r²SCAN ΔSCF on HSE06 geometries predicts that a Hf atom (bonded to 7 O at 1.99 to 2.43 Å; 2.7 Å from the defect's centre; 1.0 Å into the amorphous HfO2 from the interface) at interstitial H (charge +1; 0.7 Å into the amorphous HfO2 from the interface) in a stack of bilayer of a-HfO2 on top of a-Al2O3 (remark: atoms' shifts narrowly missed their lab check; one small model of the interface; includes a wider rearrangement of the stack; the frozen core made Hf's shifts 21% too large in test molecules) has a Hf 4f core-level shift relative to the same atom in the defect-free structure of 0.27 eV. PBEsol ΔSCF on HSE06 geometries gives a Hf atom (bonded to 6 O at 2.05 to 2.30 Å; 2.1 Å from the defect's centre; 4.1 Å into the monoclinic HfO2 from the interface) at an O vacancy (charge 0; 5.9 Å into the monoclinic HfO2 from the interface) in a stack of (001)-oriented monoclinic HfO2 on amorphous SiO2 (remark: atoms' shifts narrowly missed their lab check; one small model of the interface; the frozen core made Hf's shifts 21% too large in test molecules) a Hf 4f CLS vs. the average BE in the defect-free m-HfO2 interior of -0.63 eV, an initial-state term of ΔE_B(Hf 4f) relative to the mean E_B inside defect-free monoclinic HfO2 of -0.27 eV and a screening part of the Hf 4f XPS chemical shift, measured from the mean line position within the monoclinic HfO2 with the defect absent of -0.36 eV. HSE06 ΔSCF gives a Hf atom (bonded to 5 O at 1.89 to 2.20 Å; 2.8 Å into the amorphous HfO2 from the SiO2/HfO2 interface nearest the channel's lower face) in a stack of HfO2/SiO2 on s-Si0.5Ge0.5(001) (pseudomorphic to Si) (remark: atoms' shifts narrowly missed their lab check; one small model of the interface; the alloy is an ordered stand-in; a final state kept from drawing electrons into an empty level; the frozen core made Hf's shifts 21% too large in test molecules) a Hf 4f core-level shift with respect to the mean binding energy in the a-HfO2 interior of -0.06 eV. r²SCAN ΔSCF gives the Ba-vacancy pair (Ba_{Hf}–V_{O}) in monoclinic hafnium oxide (charge 0, on the O site with 3 Hf at 2.04 to 2.14 Å, atom: Hf with 6 O at 2.01 to 2.15 Å, 2.3 Å from the defect) (remark: such values missed their lab check, which had only other elements; the frozen core may make Hf's shifts 10 to 20% too large) a change in hafnium 4f binding energy from its perfect-crystal value of 0.31 eV, a Hf 4f initial-state CLS vs. defect-free bulk of 0.31 eV and a core-hole screening component of the hafnium 4f XPS chemical shift vs. the defect-free crystal of 0.00 eV. PBEsol ΔSCF on r²SCAN geometries predicts that a Hf atom (bonded to 5 O at 2.08 to 2.18 Å and 1 W at 3.15 Å; 4.3 Å from the defect's centre; 3.0 Å into the monoclinic HfO2(010) from the electrode's outer plane) at N on O's site (1.5 Å outside the electrode's outer plane) in a stack of m-HfO2(010) sandwiched by W(110) electrodes (remark: atoms' shifts narrowly missed their lab check; one small model of the interface; atoms move off their sites; without the defect, a final state screened by an electron from the metal, up to 1 eV under the poorly screened one; a final state screened by an electron from the metal, up to 1 eV under the poorly screened one; the frozen core made Hf's shifts 21% too large in test molecules) has a Hf 4f core-level shift relative to the same atom in the defect-free structure of -0.05 eV, an initial-state term of ΔE_B(Hf 4f) relative to the same atom in the defect-free model of 0.33 eV and a final-state term of ΔE_B(Hf 4f) relative to the same atom in the defect-free model of -0.38 eV. r²SCAN ΔSCF on HSE06 geometries gives a Hf atom (bonded to 5 O at 1.96 to 2.82 Å and 1 Si at 3.02 Å; 1.9 Å from the defect's centre; 0.6 Å into the amorphous SiO2 from the SiO2/HfO2 interface nearest the channel's upper face) at an O vacancy (charge 0; 0.1 Å into the amorphous SiO2 from the SiO2/HfO2 interface nearest the channel's upper face) in a stack of HfO2/SiO2 bilayer on (001) silicon (remark: atoms' shifts narrowly missed their lab check; one small model of the interface; a final state kept from drawing electrons into an empty level; the frozen core made Hf's shifts 21% too large in test molecules; includes this model's interface dipole) a Hf 4f CLS vs. mean BE inside defect-free a-HfO2 of 0.44 eV. PBEsol ΔSCF on HSE06 geometries gives a Hf atom (bonded to 6 O at 1.96 to 2.41 Å; 2.8 Å from the defect's centre; 4.6 Å into the amorphous HfO2 from the interface) at interstitial H (charge +1; 3.3 Å into the amorphous HfO2 from the interface) in a stack of amorphous HfO2 on amorphous InGaZnO4 (remark: atoms' shifts narrowly missed their lab check; one small model of the interface; the frozen core made Hf's shifts 21% too large in test molecules) a Hf 4f CLS vs. mean BE inside defect-free a-HfO2 of 0.24 eV, an initial-state (IS) core-level shift ΔE_IS of Hf 4f, with the mean binding energy inside the defect-free amorphous HfO2 taken as zero of 0.18 eV and a core-hole screening part of the hafnium 4f XPS peak shift from the mean position inside the defect-free amorphous HfO2 layer of 0.06 eV. PBEsol ΔSCF on r²SCAN geometries predicts that Hf on Al's site next to interstitial O in alpha-Al2O3 (space group R-3c) (charge +1, atom: Hf with 7 O at 1.99 to 2.25 Å, part of the defect) (remark: such values missed their lab check, which had only other elements; the frozen core may make Hf's shifts 10 to 20% too large) has a Hf 4f core-level shift with respect to Hf_Al in the +1 charge state of -0.16 eV. HSE06 ΔSCF on r²SCAN geometries gives the Hf-O pair (Hf_{Si}–O_{N}) in beta-silicon nitride (charge -3, on the N site with 3 Si at 1.73 to 1.74 Å, atom: Hf with 1 O at 1.99 Å and 3 N at 2.08 to 2.22 Å, part of the defect) (remark: such values missed their lab check, which had only other elements; the frozen core may make Hf's shifts 10 to 20% too large) a Hf 4f core-level shift with respect to Hf_Si in the 0 charge state of -2.18 eV. r²SCAN ΔSCF on HSE06+D3(BJ) geometries predicts that a Hf atom (bonded to 5 O at 2.03 to 2.27 Å and 1 S at 2.48 Å; 2.0 Å from the defect's centre; 2.2 Å into the amorphous HfO2 from the interface) at an O vacancy (charge 0; 1.1 Å into the amorphous HfO2 from the interface) in a stack of amorphous HfO2 on monolayer MoS2 (remark: atoms' shifts narrowly missed their lab check; one small model of the interface; includes a wider rearrangement of the stack; atoms move off their sites; the frozen core made Hf's shifts 21% too large in test molecules) has a Hf 4f CLS vs. mean BE inside defect-free a-HfO2 of -0.14 eV. HSE06 ΔSCF predicts that a Hf atom (bonded to 6 O at 1.99 to 2.15 Å; 3.7 Å from the defect's centre; 3.3 Å into the amorphous Hf0.5Zr0.5O2 from the interface) at interstitial H (charge +1; 4.6 Å into the amorphous Hf0.5Zr0.5O2 from the interface) in a stack of amorphous Hf0.5Zr0.5O2 on amorphous SiO2 (remark: atoms' shifts narrowly missed their lab check; one small model of the interface; the frozen core made Hf's shifts 21% too large in test molecules) has a Hf 4f CLS vs. mean BE inside defect-free a-Hf0.5Zr0.5O2 of -0.04 eV. r²SCAN ΔSCF gives a Hf atom (bonded to 5 O at 2.03 to 2.17 Å and 1 F at 2.15 Å; bonded to the added F; 3.0 Å into the orthorhombic Hf0.5Zr0.5O2 from the electrode's outer plane that the polarization points towards) at interstitial F (2.4 Å into the orthorhombic Hf0.5Zr0.5O2 from the electrode's outer plane that the polarization points towards) in a stack of TiN(111)/Hf0.5Zr0.5O2 (orthorhombic)/TiN(111) + 5.6 O/nm² (remark: atoms' shifts narrowly missed their lab check; one small model of the interface; the oxide has a head-to-head domain wall; without the defect, a final state screened by an electron from the metal, up to 1 eV under the poorly screened one; a final state screened by an electron from the metal, up to 1 eV under the poorly screened one; the frozen core made Hf's shifts 21% too large in test molecules) a Hf 4f core-level shift relative to the same atom in the defect-free structure of 0.01 eV. r²SCAN ΔSCF on HSE06 geometries predicts that a Hf atom (bonded to 5 O at 1.99 to 2.29 Å and 1 Si at 3.15 Å; 3.2 Å from the defect's centre; 2.3 Å into the amorphous HfO2 from the interface) at a Si dangling bond (backed by three Si) (charge -1; 0.3 Å into the Si from the interface) in a stack of HfO2 film on the Si(001) substrate (remark: atoms' shifts narrowly missed their lab check; one small model of the interface; the frozen core made Hf's shifts 21% too large in test molecules) has a Hf 4f CLS vs. mean BE inside defect-free a-HfO2 of -0.12 eV. r²SCAN ΔSCF predicts that Hf on Al's site next to Sr on La's site in rhombohedral LaAlO3 (space group R-3c) (charge 0, atom: Hf with 6 O at 2.00 to 2.03 Å, part of the defect) (remark: such values missed their lab check, which had only other elements; the frozen core may make Hf's shifts 10 to 20% too large) has a Hf 4f core-level shift with respect to Hf_Al in the +1 charge state of -0.14 eV, an initial-state Hf 4f binding-energy shift with respect to the Hf_Al defect with charge +1 of -0.14 eV and a final-state relaxation contribution to the Hf 4f BE shift (reference: Hf on the Al sublattice at charge +1) of 0.00 eV. PBEsol ΔSCF on HSE06+D3(BJ) geometries gives a Hf atom (bonded to 4 O at 1.94 to 2.01 Å and 1 Se at 3.15 Å; 4.6 Å from the defect's centre; 1.4 Å into the amorphous HfO2 from the interface) at an O vacancy with added H (charge +3; 0.9 Å into the amorphous HfO2 from the interface) in a stack of amorphous HfO2 on monolayer WSe2 (remark: atoms' shifts narrowly missed their lab check; one small model of the interface; includes a wider rearrangement of the stack; an unsure alignment; atoms move off their sites; the passivant doesn't stay bonded at the defect; the frozen core made Hf's shifts 21% too large in test molecules) a Hf 4f core-level shift relative to the same atom in the defect-free structure of 0.24 eV, an initial-state term of ΔE_B(Hf 4f) relative to the same atom in the defect-free model of 0.34 eV and a final-state term of ΔE_B(Hf 4f) relative to the same atom in the defect-free model of -0.10 eV. HSE06 ΔSCF on r²SCAN geometries predicts that the Ge-Hf pair (Ge_{Zr}–Hf_{Zr}) in monoclinic zirconia (space group P21/c) (charge 0, atom: Hf with 7 O at 2.04 to 2.24 Å, part of the defect) (remark: such values missed their lab check, which had only other elements; the frozen core may make Hf's shifts 10 to 20% too large) has a Hf 4f core-level shift with respect to Hf_Zr in the 0 charge state of -0.04 eV.